First-principles data

We ran r2SCAN with HSE06 band edges on a Cl-for-O substitution in SrTiO$_{3}$ (P4mm, no. 99) (1b lattice site, (x, y, z) = (0.5, 0.5, 0.02), growth limit where this defect forms most easily) (remark: further charges may be stable; By its imaginary polar vibration the perfect crystal would distort at 0 K, and these numbers are for the undistorted form) and found that its formation energy in the +1 charge state with the Fermi level at the valence band maximum is -0.90 eV.
When interstitial Cd in MgCd$_{3}$Se$_{4}$ (P-43m, no. 215) (optimal growth conditions for forming the defect) is calculated with r2SCAN+rVV10 with HSE06 band edges (remark: further charges may be stable), the formation energy in the +2 charge state with the Fermi level at the valence band maximum is -1.60 eV, the formation energy in the +1 charge state with the Fermi level at the valence band maximum is 0.34 eV and the formation energy in the 0 charge state with the Fermi level at the valence band maximum is 2.35 eV.
We ran r2SCAN with HSE06 band edges on interstitial Li in Ba3(PO4)2 (R-3m) (in the growth that favours it most) (remark: further charges may be stable) and found that its formation energy in the +1 charge state with the Fermi level at the valence band maximum is -3.07 eV and its formation energy in the 0 charge state with the Fermi level at the valence band maximum is 3.17 eV.
When a vanadium-for-As substitution in stibioclaudetite (SbAsO$_{3}$) (P2$_{1}$/c, no. 14) (optimal growth conditions for forming the defect) is calculated with r2SCAN+rVV10 with HSE06 band edges, the formation energy in the +2 charge state with the Fermi level at the valence band maximum is -1.08 eV and the formation energy in the +1 charge state with the Fermi level at the valence band maximum is 0.26 eV.